First-principles data

r2SCAN+D3(BJ) gives CuAlCOCl₄ (P1̄) (+1% uniaxial strain along [100]) a largest Cu–ligand distance in the first coordination shell of 1.802 Å and a ⟨ε_⊥⟩ of -0.188 %.
r2SCAN predicts that BaCu4As2 (Cmmm) (at 10 GPa) has a largest Cu–ligand distance in the first coordination shell of 2.822 Å and a volumetric change of -10.64 %.
r2SCAN gives Sr2CuO3 (Immm) a largest Cu–ligand distance in the first coordination shell of 1.964 Å.
r2SCAN gives Nb3CuAu2Zn6 (Cmmm) (-3.6% uniaxial strain along [010]) a largest Cu–ligand distance in the first coordination shell of 2.755 Å and a ⟨ε_⊥⟩ of 1.565 %.
r2SCAN predicts that Cu2SiS3 (Cmc21) (+0.75% biaxial strain in the (010) plane) has a largest Cu–ligand distance in the first coordination shell of 2.316 Å and an out-of-plane strain ε_⊥ for the (010) orientation of -0.596 %.
HSE06 predicts that ordered CaCu₂Te₁.₅Se₀.₅ (Cm) (at 6 GPa) has a largest Cu–ligand distance in the first coordination shell of 2.873 Å and a volumetric change of -8.734 %.
r2SCAN predicts that V6Pd2CuAu (Amm2) (-2% uniaxial strain along [001]) has a largest Cu–ligand distance in the first coordination shell of 3.133 Å and a ⟨ε_⊥⟩ of 0.841 %.